Calculated properties

At the r2SCAN with spin–orbit coupling level, conduction electrons in VSbO<sub>2</sub>F<sub>6</sub> (space group P-1) (remark: The electrons are so heavy that they may hop rather than move in bands, which the calculation assumes) shows an absolute Seebeck coefficient S(T = 600 K) at doping level N = 1e+18 cm⁻³ of -782 uV/K, an absolute Seebeck coefficient S(T = 600 K) at doping level N = 1e+19 cm⁻³ of -584 uV/K, an absolute Seebeck coefficient S(T = 600 K) at doping level N = 1e+20 cm⁻³ of -385 uV/K and an absolute Seebeck coefficient S(T = 600 K) at doping level N = 1e+21 cm⁻³ of -179 uV/K.
According to HSE06 with spin–orbit coupling, conduction electrons in ordered Hg<sub>0.5</sub>Zn<sub>0.5</sub>S (space group Pmn2<sub>1</sub>) has an absolute Seebeck coefficient S(T = 600 K) at doping level N = 1e+18 cm⁻³ of -341 uV/K, an absolute Seebeck coefficient S(T = 600 K) at doping level N = 1e+19 cm⁻³ of -160 uV/K and an absolute Seebeck coefficient S(T = 600 K) at doping level N = 1e+20 cm⁻³ of -50 uV/K.
According to r2SCAN with spin–orbit coupling, electrons in K3(B12H12)Br (space group R-3m) has an absolute Seebeck coefficient S(T = 600 K) at doping level N = 1e+18 cm⁻³ of -479 uV/K, an absolute Seebeck coefficient S(T = 600 K) at doping level N = 1e+19 cm⁻³ of -284 uV/K and an absolute Seebeck coefficient S(T = 600 K) at doping level N = 1e+20 cm⁻³ of -114 uV/K.
According to HSE06 with spin–orbit coupling, conduction electrons in BaPbSi<sub>2</sub>O<sub>6</sub> (space group Cmcm) has an absolute Seebeck coefficient S(T = 600 K) at doping level N = 1e+18 cm⁻³ of -690 uV/K, an absolute Seebeck coefficient S(T = 600 K) at doping level N = 1e+19 cm⁻³ of -492 uV/K, an absolute Seebeck coefficient S(T = 600 K) at doping level N = 1e+20 cm⁻³ of -294 uV/K and an absolute Seebeck coefficient S(T = 600 K) at doping level N = 1e+21 cm⁻³ of -97 uV/K.
At the r2SCAN with spin–orbit coupling level, conduction electrons in GaNbO<sub>4</sub> (space group C2/m) shows an absolute Seebeck coefficient S(T = 600 K) at doping level N = 1e+18 cm⁻³ of -742 uV/K, an absolute Seebeck coefficient S(T = 600 K) at doping level N = 1e+19 cm⁻³ of -543 uV/K, an absolute Seebeck coefficient S(T = 600 K) at doping level N = 1e+20 cm⁻³ of -346 uV/K and an absolute Seebeck coefficient S(T = 600 K) at doping level N = 1e+21 cm⁻³ of -160 uV/K.
According to r2SCAN with spin–orbit coupling, conduction electrons in NaY(PO<sub>4</sub>)F (space group C2/m) has an absolute Seebeck coefficient S(T = 600 K) at doping level N = 1e+18 cm⁻³ of -502 uV/K, an absolute Seebeck coefficient S(T = 600 K) at doping level N = 1e+19 cm⁻³ of -306 uV/K, an absolute Seebeck coefficient S(T = 600 K) at doping level N = 1e+20 cm⁻³ of -131 uV/K and an absolute Seebeck coefficient S(T = 600 K) at doping level N = 1e+21 cm⁻³ of -41 uV/K.
At the HSE06 with spin–orbit coupling level, conduction electrons in RuGa<sub>2</sub> (space group Fddd) shows an absolute Seebeck coefficient S(T = 600 K) at doping level N = 1e+18 cm⁻³ of -352 uV/K, an absolute Seebeck coefficient S(T = 600 K) at doping level N = 1e+19 cm⁻³ of -568 uV/K, an absolute Seebeck coefficient S(T = 600 K) at doping level N = 1e+20 cm⁻³ of -377 uV/K and an absolute Seebeck coefficient S(T = 600 K) at doping level N = 1e+21 cm⁻³ of -185 uV/K.
At the HSE06 with spin–orbit coupling level, p-type conduction in CsNbF<sub>6</sub> (space group R-3) (remark: The holes are so heavy that they may hop rather than move in bands, which the calculation assumes) shows an absolute Seebeck coefficient S(T = 600 K) at doping level N = 1e+18 cm⁻³ of 906 uV/K, an absolute Seebeck coefficient S(T = 600 K) at doping level N = 1e+19 cm⁻³ of 708 uV/K, an absolute Seebeck coefficient S(T = 600 K) at doping level N = 1e+20 cm⁻³ of 509 uV/K and an absolute Seebeck coefficient S(T = 600 K) at doping level N = 1e+21 cm⁻³ of 311 uV/K.
At the r2SCAN with spin–orbit coupling level, conduction electrons in SmCuSn (space group P6<sub>3</sub>mc) (remark: The undoped crystal's own electrons and holes change the coefficient by 10 μV/K or more up to 10²¹ per cm³ at 300 K, up to 10²¹ at 600 K and up to 10²¹ at 900 K, and the second set's often at heavier doping and lower temperature too. Those values hang on the overlap, and on giving electrons and holes the same relaxation time. r2SCAN can close a real gap. In the DFT code and without spin-orbit coupling, HSE06 gives these bands no gap) shows an absolute Seebeck coefficient S(T = 600 K) at doping level N = 1e+18 cm⁻³ of -28 uV/K, an absolute Seebeck coefficient S(T = 600 K) at doping level N = 1e+19 cm⁻³ of -29 uV/K, an absolute Seebeck coefficient S(T = 600 K) at doping level N = 1e+20 cm⁻³ of -31 uV/K and an absolute Seebeck coefficient S(T = 600 K) at doping level N = 1e+21 cm⁻³ of -35 uV/K.
At the HSE06 with spin–orbit coupling level, p-type conduction in PbSbO<sub>2</sub>Cl (space group Cmcm) shows an absolute Seebeck coefficient S(T = 600 K) at doping level N = 1e+18 cm⁻³ of 670 uV/K, an absolute Seebeck coefficient S(T = 600 K) at doping level N = 1e+19 cm⁻³ of 472 uV/K, an absolute Seebeck coefficient S(T = 600 K) at doping level N = 1e+20 cm⁻³ of 275 uV/K and an absolute Seebeck coefficient S(T = 600 K) at doping level N = 1e+21 cm⁻³ of 102 uV/K.
At the r2SCAN with spin–orbit coupling level, p-type conduction in SrY<sub>2</sub>O<sub>4</sub> (space group Fd-3m) shows an absolute Seebeck coefficient S(T = 600 K) at doping level N = 1e+18 cm⁻³ of 799 uV/K, an absolute Seebeck coefficient S(T = 600 K) at doping level N = 1e+19 cm⁻³ of 601 uV/K, an absolute Seebeck coefficient S(T = 600 K) at doping level N = 1e+20 cm⁻³ of 402 uV/K and an absolute Seebeck coefficient S(T = 600 K) at doping level N = 1e+21 cm⁻³ of 206 uV/K.
According to r2SCAN with spin–orbit coupling, conduction electrons in ordered Mg<sub>0.25</sub>Cd<sub>0.75</sub>Te (space group Amm2) has an absolute Seebeck coefficient S(T = 600 K) at doping level N = 1e+18 cm⁻³ of -316 uV/K, an absolute Seebeck coefficient S(T = 600 K) at doping level N = 1e+19 cm⁻³ of -141 uV/K and an absolute Seebeck coefficient S(T = 600 K) at doping level N = 1e+20 cm⁻³ of -45 uV/K.
According to r2SCAN with spin–orbit coupling, conduction electrons in CuGaSiSe<sub>4</sub> (space group I-4) has an absolute Seebeck coefficient S(T = 600 K) at doping level N = 1e+18 cm⁻³ of -457 uV/K, an absolute Seebeck coefficient S(T = 600 K) at doping level N = 1e+19 cm⁻³ of -273 uV/K, an absolute Seebeck coefficient S(T = 600 K) at doping level N = 1e+20 cm⁻³ of -146 uV/K and an absolute Seebeck coefficient S(T = 600 K) at doping level N = 1e+21 cm⁻³ of -71 uV/K.
At the HSE06 with spin–orbit coupling level, holes in Cd4ZnO5 (space group I4) shows an absolute Seebeck coefficient S(T = 600 K) at doping level N = 1e+18 cm⁻³ of 828 uV/K, an absolute Seebeck coefficient S(T = 600 K) at doping level N = 1e+19 cm⁻³ of 630 uV/K, an absolute Seebeck coefficient S(T = 600 K) at doping level N = 1e+20 cm⁻³ of 432 uV/K and an absolute Seebeck coefficient S(T = 600 K) at doping level N = 1e+21 cm⁻³ of 238 uV/K.
At the HSE06 with spin–orbit coupling level, p-type conduction in iridarsenite (IrAs<sub>2</sub>) shows an absolute Seebeck coefficient S(T = 600 K) at doping level N = 1e+18 cm⁻³ of 652 uV/K, an absolute Seebeck coefficient S(T = 600 K) at doping level N = 1e+19 cm⁻³ of 455 uV/K, an absolute Seebeck coefficient S(T = 600 K) at doping level N = 1e+20 cm⁻³ of 270 uV/K and an absolute Seebeck coefficient S(T = 600 K) at doping level N = 1e+21 cm⁻³ of 118 uV/K.
According to HSE06 with spin–orbit coupling, electrons in HfTi2Ni4Sb4 (space group I-42m) has an absolute Seebeck coefficient S(T = 600 K) at doping level N = 1e+18 cm⁻³ of -646 uV/K, an absolute Seebeck coefficient S(T = 600 K) at doping level N = 1e+19 cm⁻³ of -452 uV/K, an absolute Seebeck coefficient S(T = 600 K) at doping level N = 1e+20 cm⁻³ of -260 uV/K and an absolute Seebeck coefficient S(T = 600 K) at doping level N = 1e+21 cm⁻³ of -101 uV/K.
According to HSE06 with spin–orbit coupling, conduction electrons in Sr<sub>2</sub>SnO<sub>2</sub>Se<sub>2</sub> (space group C2/m) has an absolute Seebeck coefficient S(T = 600 K) at doping level N = 1e+18 cm⁻³ of -630 uV/K, an absolute Seebeck coefficient S(T = 600 K) at doping level N = 1e+19 cm⁻³ of -436 uV/K, an absolute Seebeck coefficient S(T = 600 K) at doping level N = 1e+20 cm⁻³ of -266 uV/K and an absolute Seebeck coefficient S(T = 600 K) at doping level N = 1e+21 cm⁻³ of -125 uV/K.
At the r2SCAN with spin–orbit coupling level, conduction electrons in brannerite CdV<sub>2</sub>O<sub>6</sub> shows an absolute Seebeck coefficient S(T = 600 K) at doping level N = 1e+18 cm⁻³ of -823 uV/K, an absolute Seebeck coefficient S(T = 600 K) at doping level N = 1e+19 cm⁻³ of -624 uV/K, an absolute Seebeck coefficient S(T = 600 K) at doping level N = 1e+20 cm⁻³ of -427 uV/K and an absolute Seebeck coefficient S(T = 600 K) at doping level N = 1e+21 cm⁻³ of -233 uV/K.
According to r2SCAN with spin–orbit coupling, p-type conduction in Cd<sub>4</sub>Al<sub>6</sub>O<sub>12</sub>S (space group I-43m) (remark: The holes are so heavy that they may hop rather than move in bands, which the calculation assumes) has an absolute Seebeck coefficient S(T = 600 K) at doping level N = 1e+18 cm⁻³ of 920 uV/K, an absolute Seebeck coefficient S(T = 600 K) at doping level N = 1e+19 cm⁻³ of 722 uV/K, an absolute Seebeck coefficient S(T = 600 K) at doping level N = 1e+20 cm⁻³ of 524 uV/K and an absolute Seebeck coefficient S(T = 600 K) at doping level N = 1e+21 cm⁻³ of 325 uV/K.
At the r2SCAN with spin–orbit coupling level, conduction electrons in BaSrMgAsP (space group Cmc2<sub>1</sub>) shows an absolute Seebeck coefficient S(T = 600 K) at doping level N = 1e+18 cm⁻³ of -497 uV/K, an absolute Seebeck coefficient S(T = 600 K) at doping level N = 1e+19 cm⁻³ of -302 uV/K, an absolute Seebeck coefficient S(T = 600 K) at doping level N = 1e+20 cm⁻³ of -130 uV/K and an absolute Seebeck coefficient S(T = 600 K) at doping level N = 1e+21 cm⁻³ of -60 uV/K.
According to HSE06 with spin–orbit coupling, electrons in Na2HgO2 (space group I4/mmm) has an absolute Seebeck coefficient S(T = 600 K) at doping level N = 1e+18 cm⁻³ of -668 uV/K, an absolute Seebeck coefficient S(T = 600 K) at doping level N = 1e+19 cm⁻³ of -470 uV/K, an absolute Seebeck coefficient S(T = 600 K) at doping level N = 1e+20 cm⁻³ of -272 uV/K and an absolute Seebeck coefficient S(T = 600 K) at doping level N = 1e+21 cm⁻³ of -84 uV/K.
According to r2SCAN with spin–orbit coupling, conduction electrons in C<sub>12</sub>H<sub>12</sub>CdN<sub>12</sub> (space group P-1) has an absolute Seebeck coefficient S(T = 600 K) at doping level N = 1e+18 cm⁻³ of -730 uV/K, an absolute Seebeck coefficient S(T = 600 K) at doping level N = 1e+19 cm⁻³ of -532 uV/K, an absolute Seebeck coefficient S(T = 600 K) at doping level N = 1e+20 cm⁻³ of -333 uV/K and an absolute Seebeck coefficient S(T = 600 K) at doping level N = 1e+21 cm⁻³ of -137 uV/K.
At the HSE06 with spin–orbit coupling level, p-type conduction in CaBi<sub>2</sub>HfO<sub>6</sub> (space group R3) (remark: The holes are so heavy that they may hop rather than move in bands, which the calculation assumes) shows an absolute Seebeck coefficient S(T = 600 K) at doping level N = 1e+18 cm⁻³ of 801 uV/K, an absolute Seebeck coefficient S(T = 600 K) at doping level N = 1e+19 cm⁻³ of 603 uV/K, an absolute Seebeck coefficient S(T = 600 K) at doping level N = 1e+20 cm⁻³ of 405 uV/K and an absolute Seebeck coefficient S(T = 600 K) at doping level N = 1e+21 cm⁻³ of 206 uV/K.
According to HSE06 with spin–orbit coupling, p-type carriers in SnCuLa₃Se₇ (space group P6₃, No. 173) has an absolute Seebeck coefficient S(T = 600 K) at doping level N = 1e+18 cm⁻³ of 613 uV/K, an absolute Seebeck coefficient S(T = 600 K) at doping level N = 1e+19 cm⁻³ of 415 uV/K, an absolute Seebeck coefficient S(T = 600 K) at doping level N = 1e+20 cm⁻³ of 222 uV/K and an absolute Seebeck coefficient S(T = 600 K) at doping level N = 1e+21 cm⁻³ of 61 uV/K.